DFT results

According to DD-PBE0 on HSE06 geometries, the carbon–yttrium complex (C(O)–Y(Zr)) in m-ZrO2 (charge 0, spin 1/2, on the O site with 3 Zr at a mean 2.09 Å, about C1 symmetry, nucleus: Zr with 7 O at 2.07 to 2.26 Å, 3.12 Å from the atom with the most spin) (remark: the isotropic part lacks core polarization) has a ⁹¹Zr anisotropic hyperfine coupling constant b (A∥ = a + 2b) of -1.03 MHz.